AgBS2 (I-42d) by PET-OMat-S+D3(BJ) (machine-learned potential) => stiffness matrix element C11 144.0 GPa, stiffness matrix element C12 92.87 GPa, stiffness matrix element C13 83.50 GPa, stiffness matrix element C33 110.4 GPa, stiffness matrix element C44 -187.5 GPa
RuMoN2 (P4/mmm) by MACE-MPA-0 (machine-learned potential) => stiffness matrix element C11 167.4 GPa, stiffness matrix element C12 306.2 GPa, stiffness matrix element C13 201.8 GPa, stiffness matrix element C33 507.7 GPa, stiffness matrix element C44 -23.63 GPa
ZrSi$_{4}$C$_{5}$ (R3m) by PET-OMat-S (machine-learned potential) => stiffness matrix element C11 363.1 GPa, stiffness matrix element C12 111.8 GPa, stiffness matrix element C13 62.73 GPa, stiffness matrix element C33 441.9 GPa, stiffness matrix element C44 -282.6 GPa
CdPbO$_{2}$ (P4mm) by r2SCAN+rVV10 (remark: doubtful: the cell is unstable against strain in DFT) => stiffness matrix element C11 75.56 GPa, stiffness matrix element C12 103.3 GPa, stiffness matrix element C13 22.94 GPa, stiffness matrix element C33 28.79 GPa, stiffness matrix element C44 8.46 GPa
Ba$_{2}$S$_{3}$ (I4$_{1}$md) by MACE-MPA-0 (machine-learned potential) => stiffness matrix element C11 59.89 GPa, stiffness matrix element C12 3.61 GPa, stiffness matrix element C13 27.03 GPa, stiffness matrix element C33 73.62 GPa, stiffness matrix element C44 -11.53 GPa
Ta$_{2}$MoGa (Fm-3m) by PET-OMat-S (machine-learned potential) => stiffness matrix element C11 164.1 GPa, stiffness matrix element C12 202.4 GPa, stiffness matrix element C44 75.06 GPa
NiCuAl2 (P4mm) by PET-OMat-S (machine-learned potential) => stiffness matrix element C11 122.4 GPa, stiffness matrix element C12 133.9 GPa, stiffness matrix element C13 98.06 GPa, stiffness matrix element C33 225.5 GPa, stiffness matrix element C44 92.33 GPa
PbSiAs$_{2}$ (R3m) by LDA (remark: doubtful: the cell is unstable against strain in DFT) => stiffness matrix element C11 74.86 GPa, stiffness matrix element C12 20.64 GPa, stiffness matrix element C13 5.32 GPa, stiffness matrix element C33 31.37 GPa, stiffness matrix element C44 -5.50 GPa
TiO$_{2}$ (P4$_{2}$/nmc) by PET-OMat-S (machine-learned potential) (remark: doubtful: the cell is unstable against strain in DFT) => stiffness matrix element C11 226.8 GPa, stiffness matrix element C12 324.8 GPa, stiffness matrix element C13 61.91 GPa, stiffness matrix element C33 141.1 GPa, stiffness matrix element C44 -144.5 GPa
Zr2HfSiO8 (I-4m2) by MACE-MPA-0 (machine-learned potential) => stiffness matrix element C11 124.7 GPa, stiffness matrix element C12 283.0 GPa, stiffness matrix element C13 135.8 GPa, stiffness matrix element C33 405.3 GPa, stiffness matrix element C44 2.43 GPa
Fe (Fm-3m) by PBEsol (remark: doubtful) => stiffness matrix element C11 454.2 GPa, stiffness matrix element C12 222.7 GPa, max. atomic spin moment m$_{s}$ 0.414 μB, Hill-averaged Poisson ratio 0.240, longitudinal sound velocity v$_{l}$ (polycrystalline) 7.669 km/s [experiment: Fe (Im-3m): longitudinal speed of sound 5.96 km/s (bulk (plate) velocity); Fe (bcc, Im-3m): Poisson's ratio 0.293; Fe (γ (fcc), Fm-3m): ordered moment 0.7 μB (for Fe, approximate, metastable γ-Fe at low temperature)]
W$_{4}$CoNi (R-3m) by PET-OMat-S (machine-learned potential) => stiffness matrix element C11 298.0 GPa, stiffness matrix element C12 246.9 GPa, stiffness matrix element C13 189.7 GPa, stiffness matrix element C33 261.6 GPa, stiffness matrix element C44 5.69 GPa
Cu$_{3}$Bi (Fm-3m) by PBEsol (remark: doubtful: the cell is unstable against strain in DFT) => stiffness matrix element C11 86.79 GPa, stiffness matrix element C12 113.4 GPa, stiffness matrix element C44 -22.29 GPa
AgCuPtSn (F-43m) by MACE-MPA-0 (machine-learned potential) => stiffness matrix element C11 102.8 GPa, stiffness matrix element C12 119.9 GPa, stiffness matrix element C44 32.28 GPa
PbTiO$_{3}$ (R3m) by LDA (remark: doubtful: the cell is unstable against strain in DFT) => stiffness matrix element C11 287.1 GPa, stiffness matrix element C12 114.4 GPa, stiffness matrix element C13 78.88 GPa, stiffness matrix element C33 232.3 GPa, stiffness matrix element C44 -42.25 GPa
B2 RuNb by PET-OMat-S (machine-learned potential) (remark: doubtful: the cell is unstable against strain in DFT) => stiffness matrix element C11 200.8 GPa, stiffness matrix element C12 236.7 GPa, stiffness matrix element C44 57.11 GPa
hcp La (P6$_{3}$/mmc), relaxed from hcp by CHGNet 0.3.0 (machine-learned potential) => stiffness matrix element C11 17.92 GPa, stiffness matrix element C12 27.58 GPa, stiffness matrix element C13 14.08 GPa, stiffness matrix element C33 30.00 GPa, stiffness matrix element C44 2.47 GPa
BaHfS$_{3}$ (P3m1) by PET-MAD-S 1.6 (machine-learned potential) => stiffness matrix element C11 71.21 GPa, stiffness matrix element C12 88.57 GPa, stiffness matrix element C13 49.07 GPa, stiffness matrix element C33 78.72 GPa, stiffness matrix element C44 37.39 GPa
YIn2BN4 (I4/mmm) by MACE-MPA-0 (machine-learned potential) => stiffness matrix element C11 137.1 GPa, stiffness matrix element C12 79.27 GPa, stiffness matrix element C13 132.6 GPa, stiffness matrix element C33 482.0 GPa, stiffness matrix element C44 -20.92 GPa
La$_{2}$YScO$_{6}$ (P3m1) by MACE-MPA-0+D3(BJ) (machine-learned potential) (remark: doubtful: the cell is unstable against strain in DFT) => stiffness matrix element C11 90.91 GPa, stiffness matrix element C12 244.6 GPa, stiffness matrix element C13 101.0 GPa, stiffness matrix element C33 148.5 GPa, stiffness matrix element C44 48.11 GPa
PdAu2In3 (R3m) by PET-OMat-S (machine-learned potential) => stiffness matrix element C11 69.49 GPa, stiffness matrix element C12 69.97 GPa, stiffness matrix element C13 63.07 GPa, stiffness matrix element C33 69.28 GPa, stiffness matrix element C44 -7.42 GPa
Nb (Fm-3m) by PBEsol (remark: doubtful: the cell is unstable against strain in DFT) => stiffness matrix element C11 -28.22 GPa, stiffness matrix element C12 277.4 GPa, stiffness matrix element C44 -65.04 GPa
bcc Co by PBE (remark: doubtful: the cell is unstable against strain in DFT) => stiffness matrix element C11 181.2 GPa, stiffness matrix element C12 208.0 GPa, stiffness matrix element C44 130.3 GPa
ordered Fe$_{2}$As$_{0.5}$P$_{0.5}$ (P4mm) by SevenNet-0 (machine-learned potential) => stiffness matrix element C11 168.6 GPa, stiffness matrix element C12 97.57 GPa, stiffness matrix element C13 114.8 GPa, stiffness matrix element C33 273.9 GPa, stiffness matrix element C44 -41.42 GPa
Cu (I4/mmm) by PBE (remark: doubtful: the cell is unstable against strain in DFT) => stiffness matrix element C11 122.8 GPa, stiffness matrix element C12 151.6 GPa, stiffness matrix element C13 131.1 GPa, stiffness matrix element C33 165.8 GPa, stiffness matrix element C44 86.13 GPa
PtNiSi (F-43m) by PBEsol (remark: doubtful: the cell is unstable against strain in DFT) => stiffness matrix element C11 204.0 GPa, stiffness matrix element C12 190.8 GPa, stiffness matrix element C44 -25.93 GPa
Ta (Fm-3m) by MACE-MPA-0 (machine-learned potential) (remark: doubtful: the cell is unstable against strain in DFT) => stiffness matrix element C11 85.88 GPa, stiffness matrix element C12 230.7 GPa, stiffness matrix element C44 -9.09 GPa
Os$_{2}$AuZn$_{4}$Ga (R-3m) by PET-OMAD-S (machine-learned potential) => stiffness matrix element C11 244.5 GPa, stiffness matrix element C12 153.1 GPa, stiffness matrix element C13 108.6 GPa, stiffness matrix element C33 290.0 GPa, stiffness matrix element C44 -19.66 GPa
Ti (Im-3m) by MACE-MPA-0 (machine-learned potential) => stiffness matrix element C11 71.18 GPa, stiffness matrix element C12 94.95 GPa, stiffness matrix element C44 31.88 GPa
HfZrCuAl (F-43m) by PET-OMat-S (machine-learned potential) => stiffness matrix element C11 69.04 GPa, stiffness matrix element C12 100.2 GPa, stiffness matrix element C44 -25.02 GPa
NiPd (Pm-3m) by MACE-MPA-0 (machine-learned potential) (remark: doubtful: the cell is unstable against strain in DFT) => stiffness matrix element C11 145.5 GPa, stiffness matrix element C12 174.5 GPa, stiffness matrix element C44 111.8 GPa
Y$_{4}$As$_{2}$Te$_{3}$ (P-6m2) by MACE-MPA-0+D3(BJ) (machine-learned potential) => stiffness matrix element C11 -48.83 GPa, stiffness matrix element C12 172.6 GPa, stiffness matrix element C13 22.83 GPa, stiffness matrix element C33 85.60 GPa, stiffness matrix element C44 6.96 GPa